Calculated properties

Task: estimate the r2SCAN+rVV10 result for C10H12N2O7 (P1).
Answer: energy separation between the two highest valence bands 0.05 eV

Q: What does DFT-r2SCAN give for La<sub>2</sub>O<sub>7</sub>Th<sub>2</sub> (P-4m2)?
A: The energy separation between the two highest valence bands is 0.00 eV.

Task: estimate the DFT-r2SCAN result for As<sub>2</sub>AuO<sub>7</sub>Sc (C2).
Answer: energy separation between the two highest valence bands 0.32 eV

Task: estimate the DFT-r2SCAN result for KMo<sub>2</sub>S<sub>4</sub> (P2).
Answer: energy separation between the two highest valence bands 0.01 eV

Q: What does r2SCAN+rVV10 give for C12H13Cl3O (P21)?
A: The energy separation between the two highest valence bands is 0.00 eV.

Q: What does DFT-r2SCAN give for TiNb<sub>2</sub>O<sub>7</sub> (titanium niobate) (Cm)?
A: The energy separation between the two highest valence bands is 0.04 eV.

Q: What does r2SCAN+rVV10 give for K<sub>2</sub>Cd(SeCN)<sub>4</sub>·2H<sub>2</sub>O (C2/c)?
A: The energy separation between the two highest valence bands is 0.00 eV.

Q: What does DFT-r2SCAN give for Ag<sub>2</sub>HgS<sub>2</sub>Se<sub>2</sub>Si (C2)?
A: The energy separation between the two highest valence bands is 0.41 eV.

Task: estimate the r2SCAN+rVV10 result for Ba<sub>2</sub>PSbZn (P2<sub>1</sub>/m).
Answer: energy separation between the two highest valence bands 0.40 eV

Task: estimate the DFT-r2SCAN result for F<sub>4</sub>MoO<sub>2</sub>Rb<sub>2</sub> (Ama2).
Answer: energy separation between the two highest valence bands 0.00 eV

Q: What does r2SCAN+rVV10 give for IF<sub>7</sub> (iodine(VII) fluoride) (Aea2)?
A: The energy separation between the two highest valence bands is 0.00 eV.

Q: What does DFT-r2SCAN give for Y(HSO<sub>4</sub>)<sub>3</sub>·H<sub>2</sub>O (P-1)?
A: The energy separation between the two highest valence bands is 0.02 eV.

Q: What does r2SCAN+rVV10 give for C<sub>41</sub>H<sub>35</sub>FeNP<sub>2</sub> (P1)?
A: The energy separation between the two highest valence bands is 0.39 eV.

Q: What does DFT-r2SCAN give for Cd<sub>2</sub>F<sub>9</sub>SnTl<sub>3</sub> (P-3m1)?
A: The energy separation between the two highest valence bands is 2.29 eV.

Q: What does DFT-r2SCAN give for Li<sub>5</sub>N<sub>3</sub>Si (C2/c)?
A: The energy separation between the two highest valence bands is 0.04 eV.

Task: estimate the r2SCAN+rVV10 result for AgCdInSe<sub>3</sub> (Cm).
Answer: energy separation between the two highest valence bands 0.32 eV

Q: What does DFT-r2SCAN give for BeH<sub>12</sub>N<sub>6</sub>Na<sub>4</sub> (Fdd2)?
A: The energy separation between the two highest valence bands is 0.00 eV.

Q: What does r2SCAN+rVV10 give for BiRb<sub>2</sub>Se<sub>4</sub>Y (P2/m)?
A: The energy separation between the two highest valence bands is 0.29 eV.

Task: estimate the r2SCAN+rVV10 result for K4La3ScS8 (R-3m).
Answer: energy separation between the two highest valence bands 0.00 eV

Q: What does DFT-r2SCAN give for CuGa<sub>3</sub>P<sub>2</sub>Se<sub>2</sub> (P-4m2)?
A: The energy separation between the two highest valence bands is 0.00 eV.

Q: What does r2SCAN+rVV10 give for C13H18N2O3Sn (P-1)?
A: The energy separation between the two highest valence bands is 0.01 eV.

Q: What does DFT-r2SCAN give for B<sub>3</sub>Ba<sub>2</sub>O<sub>9</sub>ScZn (P-1)?
A: The energy separation between the two highest valence bands is 0.00 eV.

Task: estimate the DFT-r2SCAN result for TlBa4SbO8 (Cmmm).
Answer: energy separation between the two highest valence bands 0.21 eV

Task: estimate the r2SCAN+rVV10 result for Al<sub>2</sub>Br<sub>8</sub>Ca (C2/m).
Answer: energy separation between the two highest valence bands 0.05 eV

Task: estimate the DFT-r2SCAN result for CsO<sub>8</sub>RhS<sub>2</sub> (P-3).
Answer: energy separation between the two highest valence bands 0.28 eV

Q: What does r2SCAN+rVV10 give for AlPSe<sub>4</sub> (C2/c)?
A: The energy separation between the two highest valence bands is 0.00 eV.

Task: estimate the r2SCAN+rVV10 result for C2H14N6O6P2Zn (Fdd2).
Answer: energy separation between the two highest valence bands 0.04 eV

Q: What does r2SCAN+rVV10 give for Rb3Dy2TmTe6 (C2/m)?
A: The energy separation between the two highest valence bands is 0.00 eV.

Q: What does DFT-r2SCAN give for CaF<sub>8</sub>Tl<sub>2</sub> (C2/m)?
A: The energy separation between the two highest valence bands is 0.00 eV.

Task: estimate the r2SCAN+rVV10 result for C<sub>12</sub>H<sub>14</sub>ClN<sub>3</sub> (P-1).
Answer: energy separation between the two highest valence bands 0.07 eV

Task: estimate the DFT-r2SCAN result for NaCuF4 (P21/c).
Answer: energy separation between the two highest valence bands 0.24 eV

Q: What does r2SCAN+rVV10 give for Ac<sub>2</sub>Cl<sub>2</sub>Ge (P-3m1)?
A: The energy separation between the two highest valence bands is 0.00 eV.